Simulation summary

AlAs6GaIn4 (No. 1), neutral interstitial Al (Al_i), 24-atom supercell, referenced to the pure elements; DFT-r2SCAN (remark: doubtful: it includes the strain energy of another functional's geometry); energy of formation: 2.56 eV
As (No. 64), 2D sheet, N = 2 layers; DFT-r2SCAN; ionisation energy: 4.33 eV
BiFS2Sr (No. 129), 2D sheet, N = 2 layers; rev-vdW-DF2 (remark: doubtful: the k-points may have missed a band edge, or a crossing of bands); electron affinity: 4.74 eV
ordered In0.5Ga0.5P0.5As0.5 (No. 6); PET-OMat-S (machine-learned potential); mean atomic volume: 25.0 Å^3/atom
LaY2 (No. 187), Ca at the Y position (Ca_Y) (next to 12 Y), 6.25% Ca-doped; DFT-PBEsol; DOS near EF (about ±0.4 eV): 1.674 states/eV per atom
ordered IrPdGe0.5Si0.5 (No. 156); DFT-PBE; DOS near EF (about ±0.2 eV): 0.533 states/eV per atom
(11-20)-oriented ordered In0.25Al0.75N surface (No. 156), thickness t = 4.8 Å; HSE06@PBE; calculated minimum direct band gap: 2.265 eV
Bi2Sb2SeTe5 (P2/m); DFT (LDA) (remark: doubtful: it includes the strain energy of another functional's geometry); formation enthalpy: -0.17 eV/atom